Compound & Space group & observed & Functional & Energy of formation [eV/atom] \\
\hline
C5 Si3 Ta2 & P3m1 & - & DFT (PBEsol) & 0.04 \\
Cd1 Pb2 Sb4 Zn1 & I-4 & - & DFT (r2SCAN) & -0.01 \\
Co1 Ni1 O2 & R-3m & - & DFT (LDA) & -1.12 \\
Cu3Si & Pmmm & Cu3Si (phase not stated): formation enthalpy = -13.6 kJ/mol & DFT (PBEsol) & -0.04 \\
Hf1 Ir1 Mg1 Tl1 & F-43m & - & TM & -0.22 \\
SbGa2Al3As6 & P3m1 & - & SOGGA & -0.15 \\
W3Cu2Al3 & P3m1 & - & PET-OMat-S (machine-learned potential) & 0.15 \\
Hf1 In1 Mg2 Rh4 & P4/mmm & - & SCAN+rVV10 & -0.84 \\
Sn3PbTe4 & Pm-3m & - & optB88-vdW & -0.34 \\
Al2 Bi3 In2 P1 & P-4m2 & - & DFT (r2SCAN) & -0.07 \\
B1 Se1 & Fm-3m & - & r2SCAN+rVV10 & 0.93 \\
Sn2Ge5C & R3m & - & DFT (PBEsol) & 0.40 \\